Calculated properties

## gas-phase formation of Al(CH3O)3 and CH4 from Al(CH3O)2(CH3) and CH3OH by protonolysis
transition-state theory with Eckart tunneling on PBE0-D3(BJ)//ωB97X-D3(BJ) results
remark: the same calculation in ωB97M-V missed its lab check on rates; overstated, as the saddle lies below the reactants
log10 of the rate constant in cm³ molecule⁻¹ s⁻¹ (100 °C, high-pressure limit): -12.3
log10 of the rate constant in cm³ molecule⁻¹ s⁻¹ (200 °C, high-pressure limit): -12.8
log10 of the rate constant in cm³ molecule⁻¹ s⁻¹ (300 °C, high-pressure limit): -13.0
log10 of the rate constant in cm³ molecule⁻¹ s⁻¹ (400 °C, high-pressure limit): -13.2

## gas-phase insertion MoCp2Cl2 + SiH2 → Mo(SiH2Cl)Cp2Cl
transition-state theory with Eckart tunneling on PBE0-D3(BJ)//ωB97X-D3(BJ) results
remark: the same calculation in ωB97M-V missed its lab check on rates; spin-contaminated; overstated, as the saddle lies below the reactants; may be far slower at low pressure
log10 of the rate constant in cm³ molecule⁻¹ s⁻¹ (100 °C, high-pressure limit): -9.4
log10 of the rate constant in cm³ molecule⁻¹ s⁻¹ (200 °C, high-pressure limit): -9.5
log10 of the rate constant in cm³ molecule⁻¹ s⁻¹ (300 °C, high-pressure limit): -10.0
log10 of the rate constant in cm³ molecule⁻¹ s⁻¹ (400 °C, high-pressure limit): -10.6

## gas-phase abstraction Rh(EtCp)(CO)2 + Br → Rh(cyclo[C(CHCH3)CHCHCHCH])(CO)2 + HBr
transition-state theory with Eckart tunneling on PW6B95-D3(BJ)//ωB97X-D3(BJ) results
remark: not checked against measurements; the pair may be trapped as a complex
log10 of the rate constant in cm³ molecule⁻¹ s⁻¹ (100 °C, high-pressure limit): -9.8
log10 of the rate constant in cm³ molecule⁻¹ s⁻¹ (200 °C, high-pressure limit): -10.1
log10 of the rate constant in cm³ molecule⁻¹ s⁻¹ (300 °C, high-pressure limit): -10.4
log10 of the rate constant in cm³ molecule⁻¹ s⁻¹ (400 °C, high-pressure limit): -10.5

## silylation channel of the gas-phase SiBr4 + SiHCl3 reaction leading to SiBr3SiCl3 + HBr
transition-state theory with Eckart tunneling on PBE0-D3(BJ)//ωB97X-D3(BJ) results
remark: not checked against measurements
log10 of the rate constant in cm³ molecule⁻¹ s⁻¹ (100 °C, high-pressure limit): -49.5
log10 of the rate constant in cm³ molecule⁻¹ s⁻¹ (200 °C, high-pressure limit): -42.1
log10 of the rate constant in cm³ molecule⁻¹ s⁻¹ (300 °C, high-pressure limit): -37.3
log10 of the rate constant in cm³ molecule⁻¹ s⁻¹ (400 °C, high-pressure limit): -33.9

## gas-phase formation of W(PH2)Cl4 and HCl from WCl5 and PH3 by protonolysis
transition-state theory with Eckart tunneling on PW6B95-D3(BJ)//ωB97X-D3(BJ) results
remark: the same calculation in ωB97M-V missed its lab check on rates; strong spin-orbit coupling is left out
log10 of the rate constant in cm³ molecule⁻¹ s⁻¹ (100 °C, high-pressure limit): -23.1
log10 of the rate constant in cm³ molecule⁻¹ s⁻¹ (200 °C, high-pressure limit): -21.1
log10 of the rate constant in cm³ molecule⁻¹ s⁻¹ (300 °C, high-pressure limit): -19.7
log10 of the rate constant in cm³ molecule⁻¹ s⁻¹ (400 °C, high-pressure limit): -18.7

## bimolecular gas-phase exchange SiF3CH3 + Al(CH3)3 → SiF2(CH3)2 + Al(CH3)2F
transition-state theory with Eckart tunneling on ωB97M-V//ωB97X-D3(BJ) results
remark: not checked against measurements
log10 of the rate constant in cm³ molecule⁻¹ s⁻¹ (100 °C, high-pressure limit): -22.4
log10 of the rate constant in cm³ molecule⁻¹ s⁻¹ (200 °C, high-pressure limit): -20.9
log10 of the rate constant in cm³ molecule⁻¹ s⁻¹ (300 °C, high-pressure limit): -19.8
log10 of the rate constant in cm³ molecule⁻¹ s⁻¹ (400 °C, high-pressure limit): -19.1

## isolated-molecule (gas-phase) reaction Hf(N(CH3)2)4 + H2O2 → Hf(N(CH3)2)3(OOH) + HN(CH3)2
transition-state theory with Eckart tunneling on PW6B95-D3(BJ)//ωB97X-D3(BJ) results
remark: the same calculation in ωB97M-V missed its lab check on rates; part of the path wasn't followed, so the barrier may be higher; overstated, as the saddle lies below the reactants
log10 of the rate constant in cm³ molecule⁻¹ s⁻¹ (100 °C, high-pressure limit): -9.5
log10 of the rate constant in cm³ molecule⁻¹ s⁻¹ (200 °C, high-pressure limit): -10.2
log10 of the rate constant in cm³ molecule⁻¹ s⁻¹ (300 °C, high-pressure limit): -10.9
log10 of the rate constant in cm³ molecule⁻¹ s⁻¹ (400 °C, high-pressure limit): -11.4

## the gas-phase protolysis RhCl3 + HBr → RhBrCl2 + HCl
transition-state theory with Eckart tunneling on CCSD(T)//ωB97X-D3(BJ) results
remark: the same calculation in ωB97M-V missed its lab check on rates; a ground state's spin is unsure; overstated, as the saddle lies below the reactants; its basis overbinds saddles with such heavy atoms, so the barrier is probably too low
log10 of the rate constant in cm³ molecule⁻¹ s⁻¹ (100 °C, high-pressure limit): -10.5
log10 of the rate constant in cm³ molecule⁻¹ s⁻¹ (200 °C, high-pressure limit): -11.0
log10 of the rate constant in cm³ molecule⁻¹ s⁻¹ (300 °C, high-pressure limit): -11.4
log10 of the rate constant in cm³ molecule⁻¹ s⁻¹ (400 °C, high-pressure limit): -11.5

## gas-phase formation of Ga(CH3S)(CH3)2 and CH4 from Ga(CH3)3 and CH3SH by protonolysis
transition-state theory with Eckart tunneling on ωB97M-V//ωB97X-D3(BJ) results
remark: this method missed its lab check on rates
log10 of the rate constant in cm³ molecule⁻¹ s⁻¹ (100 °C, high-pressure limit): -20.9
log10 of the rate constant in cm³ molecule⁻¹ s⁻¹ (200 °C, high-pressure limit): -19.5
log10 of the rate constant in cm³ molecule⁻¹ s⁻¹ (300 °C, high-pressure limit): -18.6
log10 of the rate constant in cm³ molecule⁻¹ s⁻¹ (400 °C, high-pressure limit): -17.8

## gas-phase protolysis MoH2(EtCp)2 + HCOOH → MoH(EtCp)2(HCOO) + H2
transition-state theory with Eckart tunneling on PBE0-D3(BJ)//ωB97X-D3(BJ) results
remark: the same calculation in ωB97M-V missed its lab check on rates
log10 of the rate constant in cm³ molecule⁻¹ s⁻¹ (100 °C, high-pressure limit): -34.2
log10 of the rate constant in cm³ molecule⁻¹ s⁻¹ (200 °C, high-pressure limit): -30.0
log10 of the rate constant in cm³ molecule⁻¹ s⁻¹ (300 °C, high-pressure limit): -27.3
log10 of the rate constant in cm³ molecule⁻¹ s⁻¹ (400 °C, high-pressure limit): -25.3

## formation of RuH(CH2CHCHCH2)(CH3)(CO)2 from Ru(CH2CHCHCH2)(CO)2 and CH4 by gas-phase oxidative addition
transition-state theory with Eckart tunneling on PBE0-D3(BJ)//ωB97X-D3(BJ) results
remark: the same calculation in ωB97M-V missed its lab check on rates; may be far slower at low pressure
log10 of the rate constant in cm³ molecule⁻¹ s⁻¹ (100 °C, high-pressure limit): -21.9
log10 of the rate constant in cm³ molecule⁻¹ s⁻¹ (200 °C, high-pressure limit): -20.1
log10 of the rate constant in cm³ molecule⁻¹ s⁻¹ (300 °C, high-pressure limit): -18.9
log10 of the rate constant in cm³ molecule⁻¹ s⁻¹ (400 °C, high-pressure limit): -18.0

## gas-phase formation of Zr(OH)4 and HCl from Zr(OH)3Cl and H2O by protonolysis
transition-state theory with Eckart tunneling on CCSD(T)//ωB97X-D3(BJ) results
remark: the same calculation in ωB97M-V missed its lab check on rates; its basis overbinds saddles with such heavy atoms, so the barrier is probably too low
log10 of the rate constant in cm³ molecule⁻¹ s⁻¹ (100 °C, high-pressure limit): -17.1
log10 of the rate constant in cm³ molecule⁻¹ s⁻¹ (200 °C, high-pressure limit): -16.3
log10 of the rate constant in cm³ molecule⁻¹ s⁻¹ (300 °C, high-pressure limit): -15.7
log10 of the rate constant in cm³ molecule⁻¹ s⁻¹ (400 °C, high-pressure limit): -15.3

## gas-phase formation of Rh(OOH)Cl2 and HCl from RhCl3 and H2O2 by protonolysis
transition-state theory with Eckart tunneling on PBE0-D3(BJ)//ωB97X-D3(BJ) results
remark: the same calculation in ωB97M-V missed its lab check on rates; a ground state's spin is unsure; overstated, as the saddle lies below the reactants
log10 of the rate constant in cm³ molecule⁻¹ s⁻¹ (100 °C, high-pressure limit): -10.3
log10 of the rate constant in cm³ molecule⁻¹ s⁻¹ (200 °C, high-pressure limit): -10.9
log10 of the rate constant in cm³ molecule⁻¹ s⁻¹ (300 °C, high-pressure limit): -11.4
log10 of the rate constant in cm³ molecule⁻¹ s⁻¹ (400 °C, high-pressure limit): -11.8

## gas-phase oxidative addition Mo(EtCp)2 + Si2H6 → Mo(EtCp)2(SiH3)2
transition-state theory with Eckart tunneling on r2SCAN-D4//ωB97X-D3(BJ) results
remark: the same calculation in ωB97M-V missed its lab check on rates; needs a change of spin, so may be far slower; may be far slower at low pressure; a path in another spin may be far faster
log10 of the rate constant in cm³ molecule⁻¹ s⁻¹ (100 °C, triplet path, high-pressure limit): -20.4
log10 of the rate constant in cm³ molecule⁻¹ s⁻¹ (200 °C, triplet path, high-pressure limit): -19.3
log10 of the rate constant in cm³ molecule⁻¹ s⁻¹ (300 °C, triplet path, high-pressure limit): -18.5
log10 of the rate constant in cm³ molecule⁻¹ s⁻¹ (400 °C, triplet path, high-pressure limit): -18.0

## gas-phase formation of Hf(CH3O)2I2 and HI from Hf(CH3O)I3 and CH3OH by protonolysis
transition-state theory with Eckart tunneling on ωB97M-V//ωB97X-D3(BJ) results
remark: this method missed its lab check on rates
log10 of the rate constant in cm³ molecule⁻¹ s⁻¹ (100 °C, high-pressure limit): -15.0
log10 of the rate constant in cm³ molecule⁻¹ s⁻¹ (200 °C, high-pressure limit): -14.8
log10 of the rate constant in cm³ molecule⁻¹ s⁻¹ (300 °C, high-pressure limit): -14.7
log10 of the rate constant in cm³ molecule⁻¹ s⁻¹ (400 °C, high-pressure limit): -14.5

## gas-phase protolysis Cu(dmap)2 + CH3OH → Cu(CH3O)(dmap) + Hdmap, Hdmap: 1-dimethylamino-2-propanol, dmap: 1-dimethylamino-2-propoxide
transition-state theory with Eckart tunneling on PW6B95-D3(BJ)//ωB97X-D3(BJ) results
remark: the same calculation in ωB97M-V missed its lab check on rates; in ωB97M-V at 300 °C it's limited by the products' separation, so only an upper bound; overstated, as the saddle lies below the reactants
log10 of the rate constant in cm³ molecule⁻¹ s⁻¹ (100 °C, high-pressure limit): -19.0
log10 of the rate constant in cm³ molecule⁻¹ s⁻¹ (200 °C, high-pressure limit): -16.5
log10 of the rate constant in cm³ molecule⁻¹ s⁻¹ (300 °C, high-pressure limit): -15.2
log10 of the rate constant in cm³ molecule⁻¹ s⁻¹ (400 °C, high-pressure limit): -15.0

## the gas-phase oxygen transfer Pt(CH2CHCH2)2 + N2O → PtO(CH2CHCH2)2 + N2
transition-state theory with Eckart tunneling on ωB97M-V//ωB97X-D3(BJ) results
remark: this method missed its lab check on rates; a far lower saddle may exist
log10 of the rate constant in cm³ molecule⁻¹ s⁻¹ (100 °C, high-pressure limit): -39.9
log10 of the rate constant in cm³ molecule⁻¹ s⁻¹ (200 °C, high-pressure limit): -34.0
log10 of the rate constant in cm³ molecule⁻¹ s⁻¹ (300 °C, high-pressure limit): -30.2
log10 of the rate constant in cm³ molecule⁻¹ s⁻¹ (400 °C, high-pressure limit): -27.4

## gas-phase abstraction from YCl3 by CH3 to form YCl2 and CH3Cl
transition-state theory with Eckart tunneling on PBE0-D3(BJ)//ωB97X-D3(BJ) results
remark: not checked against measurements
log10 of the rate constant in cm³ molecule⁻¹ s⁻¹ (100 °C, high-pressure limit): -30.7
log10 of the rate constant in cm³ molecule⁻¹ s⁻¹ (200 °C, high-pressure limit): -26.1
log10 of the rate constant in cm³ molecule⁻¹ s⁻¹ (300 °C, high-pressure limit): -23.2
log10 of the rate constant in cm³ molecule⁻¹ s⁻¹ (400 °C, high-pressure limit): -21.4

## gas-phase protolysis Si(CH3)3(N(CH3)2) + CH3C(O)OH → Si(CH3)2(N(CH3)2)(OC(CH3)(O)) + CH4
transition-state theory with Eckart tunneling on PBE0-D3(BJ)//ωB97X-D3(BJ) results
remark: the same calculation in ωB97M-V missed its lab check on rates
log10 of the rate constant in cm³ molecule⁻¹ s⁻¹ (100 °C, high-pressure limit): -36.5
log10 of the rate constant in cm³ molecule⁻¹ s⁻¹ (200 °C, high-pressure limit): -32.3
log10 of the rate constant in cm³ molecule⁻¹ s⁻¹ (300 °C, high-pressure limit): -29.5
log10 of the rate constant in cm³ molecule⁻¹ s⁻¹ (400 °C, high-pressure limit): -27.4

## gas-phase ligand exchange GeH4 + Al(N(CH3)2)3 → GeH3N(CH3)2 + AlH(N(CH3)2)2
transition-state theory with Eckart tunneling on ωB97M-V//ωB97X-D3(BJ) results
remark: not checked against measurements
log10 of the rate constant in cm³ molecule⁻¹ s⁻¹ (100 °C, high-pressure limit): -21.7
log10 of the rate constant in cm³ molecule⁻¹ s⁻¹ (200 °C, high-pressure limit): -20.0
log10 of the rate constant in cm³ molecule⁻¹ s⁻¹ (300 °C, high-pressure limit): -18.9
log10 of the rate constant in cm³ molecule⁻¹ s⁻¹ (400 °C, high-pressure limit): -18.0

## gas-phase insertion Ti(CH3)2Cp2 + SiCl2 → Ti(SiCl2CH3)(CH3)Cp2
transition-state theory with Eckart tunneling on PBE0-D3(BJ)//ωB97X-D3(BJ) results
remark: the same calculation in ωB97M-V missed its lab check on rates; overstated, as the saddle lies below the reactants; may be far slower at low pressure
log10 of the rate constant in cm³ molecule⁻¹ s⁻¹ (100 °C, high-pressure limit): -13.0
log10 of the rate constant in cm³ molecule⁻¹ s⁻¹ (200 °C, high-pressure limit): -13.5
log10 of the rate constant in cm³ molecule⁻¹ s⁻¹ (300 °C, high-pressure limit): -13.8
log10 of the rate constant in cm³ molecule⁻¹ s⁻¹ (400 °C, high-pressure limit): -14.0

## the gas-phase ligand exchange GaF3 + SiCl4 → GaClF2 + SiCl3F
transition-state theory with Eckart tunneling on CCSD(T)//ωB97X-D3(BJ) results
remark: not checked against measurements; overstated, as the saddle lies below the reactants; its basis overbinds saddles with such heavy atoms, so the barrier is probably too low
log10 of the rate constant in cm³ molecule⁻¹ s⁻¹ (100 °C, high-pressure limit): -13.7
log10 of the rate constant in cm³ molecule⁻¹ s⁻¹ (200 °C, high-pressure limit): -13.8
log10 of the rate constant in cm³ molecule⁻¹ s⁻¹ (300 °C, high-pressure limit): -13.9
log10 of the rate constant in cm³ molecule⁻¹ s⁻¹ (400 °C, high-pressure limit): -13.9

## gas-phase formation of TaH3I2 and HI from TaH2I3 and H2 by protonolysis
transition-state theory with Eckart tunneling on PW6B95-D3(BJ)//ωB97X-D3(BJ) results
remark: the same calculation in ωB97M-V missed its lab check on rates
log10 of the rate constant in cm³ molecule⁻¹ s⁻¹ (100 °C, high-pressure limit): -31.3
log10 of the rate constant in cm³ molecule⁻¹ s⁻¹ (200 °C, high-pressure limit): -27.1
log10 of the rate constant in cm³ molecule⁻¹ s⁻¹ (300 °C, high-pressure limit): -24.3
log10 of the rate constant in cm³ molecule⁻¹ s⁻¹ (400 °C, high-pressure limit): -22.3

## formation of PtH(CH3O)(CH3)2(CO) from Pt(CH3)2(CO) and CH3OH by gas-phase oxidative addition
transition-state theory with Eckart tunneling on CCSD(T)//ωB97X-D3(BJ) results
remark: the same calculation in ωB97M-V missed its lab check on rates; may be far slower at low pressure; its basis overbinds saddles with such heavy atoms, so the barrier is probably too low
log10 of the rate constant in cm³ molecule⁻¹ s⁻¹ (100 °C, high-pressure limit): -28.3
log10 of the rate constant in cm³ molecule⁻¹ s⁻¹ (200 °C, high-pressure limit): -25.4
log10 of the rate constant in cm³ molecule⁻¹ s⁻¹ (300 °C, high-pressure limit): -23.4
log10 of the rate constant in cm³ molecule⁻¹ s⁻¹ (400 °C, high-pressure limit): -22.0

## the gas-phase silylation Rh(hfac)(CO)2 + SiH2Cl2 → Rh(SiHCl2)(CO)2 + Hhfac, Hhfac: hexafluoroacetylacetone (enol), hfac: hexafluoroacetylacetonate
transition-state theory with Eckart tunneling on r2SCAN-D4//ωB97X-D3(BJ) results
remark: not checked against measurements
log10 of the rate constant in cm³ molecule⁻¹ s⁻¹ (100 °C, high-pressure limit): -26.5
log10 of the rate constant in cm³ molecule⁻¹ s⁻¹ (200 °C, high-pressure limit): -24.0
log10 of the rate constant in cm³ molecule⁻¹ s⁻¹ (300 °C, high-pressure limit): -22.4
log10 of the rate constant in cm³ molecule⁻¹ s⁻¹ (400 °C, high-pressure limit): -21.2

## gas-phase abstraction from GeCl2 by SiCl3 to form GeCl and SiCl4
transition-state theory with Eckart tunneling on CCSD(T)//ωB97X-D3(BJ) results
remark: this method's rates of abstraction were about tenfold off measurements; overstated, as the saddle lies below the reactants; its basis overbinds saddles with such heavy atoms, so the barrier is probably too low
log10 of the rate constant in cm³ molecule⁻¹ s⁻¹ (100 °C, high-pressure limit): -12.1
log10 of the rate constant in cm³ molecule⁻¹ s⁻¹ (200 °C, high-pressure limit): -12.7
log10 of the rate constant in cm³ molecule⁻¹ s⁻¹ (300 °C, high-pressure limit): -13.1
log10 of the rate constant in cm³ molecule⁻¹ s⁻¹ (400 °C, high-pressure limit): -13.4

## gas-phase protolysis NbH3Cp2 + HCl → NbH2Cp2Cl + H2
transition-state theory with Eckart tunneling on PW6B95-D3(BJ)//ωB97X-D3(BJ) results
remark: the same calculation in ωB97M-V missed its lab check on rates
log10 of the rate constant in cm³ molecule⁻¹ s⁻¹ (100 °C, high-pressure limit): -20.8
log10 of the rate constant in cm³ molecule⁻¹ s⁻¹ (200 °C, high-pressure limit): -19.0
log10 of the rate constant in cm³ molecule⁻¹ s⁻¹ (300 °C, high-pressure limit): -17.8
log10 of the rate constant in cm³ molecule⁻¹ s⁻¹ (400 °C, high-pressure limit): -16.9

## gas-phase oxidative addition NbCp(CO)3 + SiH2Cl2 → NbH(SiHCl2)Cp(CO)3
transition-state theory with Eckart tunneling on ωB97M-V//ωB97X-D3(BJ) results
remark: this method missed its lab check on rates; in ωB97M-V at 300 °C it's limited by collisions, so only an upper bound; overstated, as the saddle lies below the reactants; may be far slower at low pressure
log10 of the rate constant in cm³ molecule⁻¹ s⁻¹ (100 °C, high-pressure limit): -9.6
log10 of the rate constant in cm³ molecule⁻¹ s⁻¹ (200 °C, high-pressure limit): -9.5
log10 of the rate constant in cm³ molecule⁻¹ s⁻¹ (300 °C, high-pressure limit): -9.5
log10 of the rate constant in cm³ molecule⁻¹ s⁻¹ (400 °C, high-pressure limit): -9.5

## the gas-phase protolysis Sc(Me-amd)Cp2 + CH3OH → Sc(CH3O)Cp2 + HMe-amd, HMe-amd: N,N'-dimethylacetamidine, Me-amd: N,N'-dimethylacetamidinate
transition-state theory with Eckart tunneling on r2SCAN-D4//ωB97X-D3(BJ) results
remark: the same calculation in ωB97M-V missed its lab check on rates; overstated, as the saddle lies below the reactants
log10 of the rate constant in cm³ molecule⁻¹ s⁻¹ (100 °C, high-pressure limit): -14.2
log10 of the rate constant in cm³ molecule⁻¹ s⁻¹ (200 °C, high-pressure limit): -14.5
log10 of the rate constant in cm³ molecule⁻¹ s⁻¹ (300 °C, high-pressure limit): -14.7
log10 of the rate constant in cm³ molecule⁻¹ s⁻¹ (400 °C, high-pressure limit): -14.8

## gas-phase protolysis Ir(CH2CHCHCH2)Cp + CH3OH → Ir(CH2CHCHCH2)(CH3O) + CpH
transition-state theory with Eckart tunneling on PBE0-D3(BJ)//ωB97X-D3(BJ) results
remark: the same calculation in ωB97M-V missed its lab check on rates
log10 of the rate constant in cm³ molecule⁻¹ s⁻¹ (100 °C, high-pressure limit): -33.3
log10 of the rate constant in cm³ molecule⁻¹ s⁻¹ (200 °C, high-pressure limit): -29.1
log10 of the rate constant in cm³ molecule⁻¹ s⁻¹ (300 °C, high-pressure limit): -26.4
log10 of the rate constant in cm³ molecule⁻¹ s⁻¹ (400 °C, high-pressure limit): -24.6

## gas-phase formation of SiHI2OOH and H2 from SiH2I2 and H2O2 by protonolysis
transition-state theory with Eckart tunneling on PBE0-D3(BJ)//ωB97X-D3(BJ) results
remark: the same calculation in ωB97M-V missed its lab check on rates
log10 of the rate constant in cm³ molecule⁻¹ s⁻¹ (100 °C, high-pressure limit): -31.1
log10 of the rate constant in cm³ molecule⁻¹ s⁻¹ (200 °C, high-pressure limit): -27.7
log10 of the rate constant in cm³ molecule⁻¹ s⁻¹ (300 °C, high-pressure limit): -25.3
log10 of the rate constant in cm³ molecule⁻¹ s⁻¹ (400 °C, high-pressure limit): -23.6

## gas-phase formation of GeCl2I2 and HCl from GeCl3I and HI by protonolysis
transition-state theory with Eckart tunneling on CCSD(T)//ωB97X-D3(BJ) results
remark: the same calculation in ωB97M-V missed its lab check on rates; its basis overbinds saddles with such heavy atoms, so the barrier is probably too low
log10 of the rate constant in cm³ molecule⁻¹ s⁻¹ (100 °C, high-pressure limit): -33.6
log10 of the rate constant in cm³ molecule⁻¹ s⁻¹ (200 °C, high-pressure limit): -29.3
log10 of the rate constant in cm³ molecule⁻¹ s⁻¹ (300 °C, high-pressure limit): -26.4
log10 of the rate constant in cm³ molecule⁻¹ s⁻¹ (400 °C, high-pressure limit): -24.4